| Crystal | Case | Functional | Remark | Result |
|---|---|---|---|---|
| amorphous Si₃N₄ with 4.3×10¹⁴ cm⁻² NH₂ and 4.3×10¹⁴ cm⁻² NH | reaction N-H* + Mo(NtBu)2(NMe2)2 → N-Mo(NtBu)2(NMe2)* + HNMe2 (Mo(NtBu)2(NMe2)2 = bis(tert-butylimido)bis(dimethylamido)molybdenum) at a full inhibitor layer of acetic acid (bound by AcOH + NH2* → C2H3O2* + NH3; 4.3 per nm²), 1.16 nm² cell, gas at 10 Pa | transition-state theory on optB88-vdW//r2SCAN+rVV10 | not checked against measurements; an unconfirmed saddle; its edge-sharing tetrahedra may be unusually reactive; one patch of a glass that a learned potential made; the slab has a lower form; with estimated vibrations | log10(k_rev/s⁻¹) at 250 °C 12.6; log10 of the probability of reaction per gas-surface collision at 250 °C -18.6 |
| bare Ru(0001) | reaction Ru(cymene)(chd) → C16H21Ru* + H* (by C-H scission; Ru(cymene)(chd) = (1,3-cyclohexadiene)(p-cymene)ruthenium) at a full inhibitor layer of acetylacetone (enol) (bound by Hacac → C5H7O2* + ½ H2; 2.5 per nm²), less one molecule per cell,, 1.57 nm² cell, gas at 10 Pa | transition-state theory on optB88-vdW//r2SCAN+rVV10 | not checked against measurements; a spectator ligand has slipped on or left its metal; other bonds change too; the top may be a constrained point on the way into the layer; with estimated vibrations | log10(k_rev/s⁻¹) at 250 °C 7.7 |
| amorphous Al2O3 with 7.2 OH per nm² | reaction O-H* + Si(nPr)Cl3 → O-Si(nPr)Cl2* + HCl (Si(nPr)Cl3 = trichloro(propyl)silane), 1.11 nm² cell, gas at 10 Pa | transition-state theory on ωB97M-V//r2SCAN+rVV10 | r2SCAN+rVV10 missed its lab check on sticking probabilities; one patch of a glass that a learned potential made; other bonds change too; the slab has a lower form | log10(k_rev/s⁻¹) at 250 °C 4.6; log10 of the probability of reaction per gas-surface collision at 250 °C -0.1 |
| amorphous SiO2 with 4.1 OH per nm² | reaction [C2H2N3]* + Ru(EtCp)2 → EtCp* + [C2H2N3]Ru(EtCp) (Ru(EtCp)2 = bis(ethylcyclopentadienyl)ruthenium) at a full inhibitor layer of 1,2,4-triazole (bound by triazole + OH* → C2H2N3* + H2O; 3.4 per nm²), 1.45 nm² cell, gas at 10 Pa | transition-state theory on HSE06-D3(BJ)//r2SCAN+rVV10 | not checked against measurements; a higher saddle may lie on the way; from a constrained structure, not a true saddle; one patch of a glass that a learned potential made; the by-product is still bonded; the slab has a lower form; with estimated vibrations | log10(k_rev/s⁻¹) at 250 °C 1.0 |
| amorphous WO₃ with 4.1 OH/nm² (model of the native oxide on W) | reaction [C4H12NSi]H* + Hf(NMe2)4 → [C4H12NSi]Hf(NMe2)3* + HNMe2 (Hf(NMe2)4 = tetrakis(dimethylamido)hafnium) at a full inhibitor layer of bis(dimethylamino)dimethylsilane (bound by SiMe2(NMe2)2 + 2 H* → SiC4H13N* + C2H7N; 2.0 per nm²), 1.46 nm² cell, gas at 10 Pa | transition-state theory on HSE06-D3(BJ)//r2SCAN+rVV10 | not checked against measurements; a structure isn't fully relaxed; from a constrained structure, not a true saddle; one patch of a glass that a learned potential made; other bonds change too; the reference layer relaxed to a lower form; with estimated vibrations | log10(k_rev/s⁻¹) at 250 °C -6.3; log10 of the probability of reaction per gas-surface collision at 250 °C -19.1 |
| a-HfO₂ slab with 6.7 surface OH per nm² | reaction O-H* + Si(nPr)(OMe)3 → O-Si(nPr)(OMe)2* + MeOH (Si(nPr)(OMe)3 = trimethoxy(propyl)silane), 1.19 nm² cell, gas at 10 Pa | transition-state theory on ωB97M-V//r2SCAN+rVV10 | r2SCAN+rVV10 missed its lab check on sticking probabilities; one patch of a glass that a learned potential made; other bonds change too | log10(k_rev/s⁻¹) at 250 °C 2.6 |
| bare (100) face of TiN | reaction IiPr → C9H15N2* + H* (by C-H scission, on the surface's metal atoms; IiPr = 1,3-diisopropylimidazol-2-ylidene), 1.16 nm² cell, gas at 10 Pa | transition-state theory on optB88-vdW//r2SCAN+rVV10 | r2SCAN+rVV10 missed its lab check on sticking probabilities | log10(k_rev/s⁻¹) at 250 °C -0.2; log10 of the probability of reaction per gas-surface collision at 250 °C -4.2 |
| bare Cu(111) | reaction HfCp(NMe2)3 → C11H22HfN3* + H* (by C-H scission; HfCp(NMe2)3 = (cyclopentadienyl)tris(dimethylamido)hafnium) at a full inhibitor layer of 2,2,6,6-tetramethyl-3,5-heptanedione (enol) (bound by Hthd → C11H19O2* + ½ H2; 1.3 per nm²), 1.48 nm² cell, gas at 10 Pa | transition-state theory on optB88-vdW//r2SCAN+rVV10 | not checked against measurements; a product has no bond to the surface, and might desorb; the inhibitors move aside, over an unknown barrier; with estimated vibrations | log10(k_rev/s⁻¹) at 250 °C 12.3 |